Calculated properties

[mTASK] AgCu2PSe4 (I-42m, no. 121), manganese on the copper site, substituted fraction x = 1/8 (remark: doubtful: the moment doesn't fit the electron count, so bands are partly filled on this k-mesh): cell spin magnetic moment = 4.367 Bohr magnetons, largest atomic spin magnetic moment = 4.487 Bohr magnetons